* Sr2NdTaO6 (space group P21/c), Ta vacancy, in the growth that favours it most: r2SCAN with HSE06 band edges formation energy for EF in the middle of the band gap 4.71 eV
* Bi6Sb2Te9 (space group R-3m), random mixed crystal: r2SCAN+rVV10 cell volume per atom 34 Å^3/atom